Calculated properties

Within DFT-PBEsol, Co2Cu4Al (space group C2/m, No. 12) (-1% biaxial strain in the (001) plane) is found to have a largest Co–ligand distance in the first coordination shell of 2.697 Å and a strain perpendicular to the (001) plane of 0.970 %.
SrInSn4 (space group Immm, No. 71) was studied in SCAN+rVV10, where its volume equals 28.5 Å³ per atom.
TaAlCo4Mo2 (space group P-4m2, No. 115) was studied in PET-OMat-S (machine-learned potential), where its volume equals 13.1 Å³ per atom.
Within DFT-r2SCAN, Zn2LaAuTe4 (space group P2/m, No. 10) is found to have a ∠(a, c) of the conventional cell of 106.3 degrees.